Computed values

compound, system, theory, remark, ionization energy [eV]
chromium germanium telluride, "2D slab, in-plane strain: -1.2%, biaxial", DFT (PBE), -, 4.67
GeSc₂Se₂Te₂, 2D slab, rVV10, doubtful, 5.86
SnPtS4, "sheet, +1% biaxial strain in its plane", DFT (PBE), -, 6.21
S₃Sb₄Te₃, "2D slab, in-plane strain: +1%, biaxial", DFT (PBE), doubtful, 5.98
vanadium disulfide, 2D slab, DFT (PBE), -, 5.94
SSeW, 2D slab, r2SCAN meta-GGA, doubtful, 5.98
VSeTe, sheet, r2SCAN+rVV10, -, 5.50
gallium telluride, "2D slab, in-plane strain: +0.75%, biaxial", PBE+D3(BJ), -, 5.29
iridium molybdenum selenide (IrMoSe₄), 2D slab, DFT (PBEsol), -, 4.60
Br₆GeMg₂, "2D slab, using the Mg₂SnBr₆ cell parameters", HSE06@PBE, -, 7.11
tin zinc telluride (SnZnTe₂), 2D slab, HSE06@PBE, doubtful, 6.07
Pt₂S₂SeSnTe₃, "2D slab, -1.2% uniaxial strain along the shortest lattice vector", DFT (PBEsol), doubtful, 5.32
CaHI, "sheet, on the lattice of CaHBr", DFT (PBEsol), -, 6.06
BrPZn₂, 2D slab, WC, doubtful, 4.50
GeI₆Zn, 2D slab, DFT (PBE), -, 6.12
mercuric bromide, 2D slab, PBE+D3(BJ), -, 6.69
SSe₇W₄, 2D slab, DFT (PBE), doubtful, 5.06
HfSTe, 2D slab, DFT (PBE), doubtful, 5.50
WMoS4, "sheet, +1% biaxial strain in its plane", DFT (PBE), -, 5.76
SSeZr, 2D slab, HSE06@PBE, doubtful, 6.35
BiSbTe₃, 2D slab, PBE0@PBE, -, 5.78
Mo₂SSe₃, "2D slab, in-plane strain: +0.8%, biaxial", HSE06@PBE, doubtful, 5.76
Y2Se3, sheet, vdW-DF-cx, -, 6.76
InSe, sheet, SCAN, -, 6.20
hafnium zirconium titanium sulfide (Hf₂ZrTi₂S₁₀), "2D slab, uniaxial strain of +1% in the sheet plane, transverse to the shortest primitive vector", r2SCAN+rVV10, -, 6.40
tin disulfide, "2D slab, in-plane strain: +1.5%, biaxial", r2SCAN meta-GGA, -, 7.23
gallium(II) sulfide, "2D slab, uniaxial strain of +1.5% in the sheet plane, transverse to the shortest primitive vector", HSE06@PBE, -, 6.76
S₉SeSn₅, 2D slab, HSE06@PBE, doubtful, 6.89
Sn2Pb2P2IBr, sheet, DFT-LDA, doubtful, 5.31
GeSb₂Se₂Te₂, 2D slab, DFT (PBE), doubtful, 5.70
Br₅Cr₂I, "2D slab, in-plane strain: +1%, biaxial", DFT (PBE), doubtful, 5.95
WS2, "sheet, -2% biaxial strain in its plane", HSE06 hybrid DFT, -, 6.01